Calculations on AgZnGaTe3(0 1 0) in Cm (8.7 Å thick film) with AM05 (remark: doubtful: it includes the strain energy of another functional's geometry) yield a specific surface energy of 0.26 J m-2. With GAM, we obtain for V3Ir(1 1 0) in Fm-3m (10.5 Å thick film) (remark: doubtful: it includes the strain energy of another functional's geometry) a specific surface energy of 3.18 J m-2. With SevenNet-0 (machine-learned potential), we obtain for TaNb6Mo2(1 0 0) in C2/m (14.6 Å thick film) a specific surface energy of 2.72 J m-2. Calculations on In5P2AsSb2(1 0 0) in Imm2 (8.7 Å thick film) with r²SCAN+SOC (remark: doubtful: it includes the strain energy of another functional's geometry) yield a specific surface energy of 0.52 J m-2. With HSE06, we obtain for TiNi2Cu(1 0 0) in Pmmn (6.3 Å thick film) (remark: doubtful: it includes the strain energy of another functional's geometry) a specific surface energy of 1.94 J m-2. Calculations on CaNbIr2Al(1 0 0) in I-4m2 (4.1 Å thick film) with r²SCAN yield a specific surface energy of 1.66 J m-2. With r²SCAN, we obtain for the (11-20) surface of Ga4AlPSb4 in R3m (4.2 Å film) a specific surface energy of 0.45 J m-2. With SevenNet-l3i5 (machine-learned potential), we obtain for CsY2TlSe4(11-20) in P-6m2 (8.3 Å thick film) a specific surface energy of 0.42 J m-2. With r²SCAN, we obtain for Pd3CuGa2(1 1 0) in P4/mmm (6.6 Å thick film) a specific surface energy of 1.01 J m-2. With HSE06, we obtain for GaAlTe3(0 1 0) in Cc (6.3 Å thick film) a specific surface energy of 0.31 J m-2. Calculations on WMo2O6(0 0 1) in P4_2/mnm (4.0 Å thick film) with r²SCAN yield a specific surface energy of 1.62 J m-2. With MACE-MPA-0 (machine-learned potential), we obtain for the (100) surface of Ba3MgGe2 in Ibam (11.5 Å film) a specific surface energy of 0.51 J m-2. With WC, we obtain for Y2Te3(0 0 1) in Fddd (19.3 Å thick film) (remark: doubtful: it includes the strain energy of another functional's geometry) a specific surface energy of 0.40 J m-2. Calculations on the (100) surface of MgSnO2 in Ama2 (14.5 Å film) with r²SCAN+rVV10 yield a specific surface energy of 0.81 J m-2. Calculations on HfZr4CN4(0 1 0) in Imm2 (9.1 Å thick film) with r²SCAN+SOC (remark: doubtful: it includes the strain energy of another functional's geometry) yield a specific surface energy of 1.59 J m-2. With EAM (force field), we obtain for TiTaFeCo(1 1 0) in F-43m (8.4 Å thick film) a specific surface energy of 2.01 J m-2. Calculations on the (110) surface of LiTaIrAl in F-43m (15.1 Å film) with HISS (remark: doubtful: it includes the strain energy of another functional's geometry) yield a specific surface energy of 2.81 J m-2. With HSE06, we obtain for FePtPdNi(11-20) in R3m (8.0 Å thick film) (remark: doubtful: it includes the strain energy of another functional's geometry) a specific surface energy of 1.62 J m-2. With PBEsol, we obtain for rock-salt PuSb(0 0 1) (15.4 Å thick film) a specific surface energy of 0.75 J m-2. With r²SCAN+D3(BJ)-ATM+SOC, we obtain for Mg2Y(0 0 1) in I4_1/amd (13.8 Å thick film) (remark: doubtful: it includes the strain energy of another functional's geometry) a specific surface energy of 0.99 J m-2. With HSE12, we obtain for MgScIr2Ga2(11-20) in P-3m1 (8.7 Å thick film) (remark: doubtful: it includes the strain energy of another functional's geometry) a specific surface energy of 1.76 J m-2. With HSE06, we obtain for Ti4W(0 0 1) in P2_1/m (13.8 Å thick film) (remark: doubtful: it includes the strain energy of another functional's geometry) a specific surface energy of 2.15 J m-2. Calculations on VNbO4(0 0 1) in P2/c (10.0 Å thick film) with MACE-MPA-0 (machine-learned potential) yield a specific surface energy of 1.03 J m-2. Calculations on HfPd5In4(1 1 0) in P4/mmm (9.4 Å thick film) with PET-OMat-S (machine-learned potential) yield a specific surface energy of 0.86 J m-2.